Calculated properties

## Na3LiNiRuO6 (C2)
r²SCAN+U results
max. atomic-sphere spin moment ms: 1.50 Bohr magnetons